Computed values

Crystal & Space group & Case & Theory & Lattice constant a [Å] & Lattice constant c [Å] & Density [g/cm³] & Mean distance to the nearest neighbour [Å] & Mean distance from the Ti site to its 14 nearest neighbours [Å] \\
\hline
tetragonal RuNiTi$_{2}$ & No. 123 & at 6 GPa & DFT-PBE & 3.051 & 5.889 & 7.740 & 2.604 & 2.785 \\